Computed values

According to DFT-r2SCAN, Heusler Co2VSi has a spin polarization P of the electric current (P < 0 for minority spin) of 100 %, a ħω_p (minimum over directions) of 3.48 eV, a max. eigenvalue of the ωp tensor of 3.48 eV, a ρλ of 12.2 10⁻¹⁶ Ω m², a resistivity × electron MFP, best axis of 12.2 10⁻¹⁶ Ω m² and a worst-axis ρλ product of 12.2 10⁻¹⁶ Ω m².
At the DFT-r2SCAN level, interstitial Zn in LaPd2Al10 (Fmmm) (remark: with one Pd atom pushed out of its site) shows an insertion voltage for a single Zn atom of -0.64 V and a volume change on inserting one Zn atom of 19.5 Å3.
According to r2SCAN+rVV10, a (10-10) slab of Th2Mg3Cd (P6_3/mmc) has a surface energy per unit area of 1.16 J/m².
According to DFT-r2SCAN, a (211) slab of HfZrOs2 (Fm-3m) has an electron work function of 3.54 eV.
According to r2SCAN+rVV10, Au2SnSe3 (Cc) has a computed band gap of 0.98 eV.
At the DFT-r2SCAN level, NbPd15B8 (Cm) shows a ρ of 9.56 g/cc, a formation energy ΔEcp relative to the most competing phases of 98 meV per atom, an E_coh of 5.13 eV/atom and a N(EF) of 0.33 per eV per atom.
Experiment gives Ti2InN (P63/mmc) a density of 6.54 g/cm³ (hexagonal, X-ray density). According to DFT (LDA), Ti2InN (P6_3/mmc) has a ρ of 6.84 g/cc, a formation energy ΔEcp relative to the most competing phases of -69 meV per atom and a N(EF) of 0.57 per eV per atom.
According to DFT-r2SCAN, Hf4C2O (C2/m) has a ρ of 12.89 g/cc, a formation energy ΔEcp relative to the most competing phases of 77 meV per atom, an E_coh of 7.62 eV/atom and a N(EF) of 0.34 per eV per atom.
At the DFT-r2SCAN level, V20Si4C7As (Cmm2) shows a volume per atom of 11.0 Å³ per atom.
At the DFT-PBEsol level, a (301) slab of Ti2AuBe2 (P4/mbm) shows an electron work function of 4.19 eV.
At the the study of a defect (r2SCAN, against HSE06's band edges) level, magnesium substituting for scandium (MgSc) in Sr2Sc2O5 (C2/m) shows a dopant E_form (mid-gap Fermi level) of -0.39 eV.
At the DFT-r2SCAN level, a (10-2) slab of Ba6RhAu3 (P2_1/c) shows a surface energy per unit area of 0.45 J/m².
At the a search for surface states (r2SCAN+rVV10) level, CdAl4As4Se (R3m) (remark: may differ on a face or cut of like energy) shows a computed extension of empty surface states into the gap from the conduction band edge of 0.43 eV, a computed intrusion of filled surface bands into the bulk gap of 0.00 eV and a computed part of the energy gap Eg taken up by surface states of 0.43 eV.
At the r2SCAN+rVV10 level, HgBiAs (Aem2) shows a magnetization M of 0.00 μB per atom.
At the DFT-r2SCAN level, Bi25GaO39 (P1) shows a computed band gap of 2.77 eV.
At the DFT-r2SCAN level, Hf6In2N (P-3m1) (remark: the magnetic order is undecided) shows a magnetization M of 0.14 μB per atom.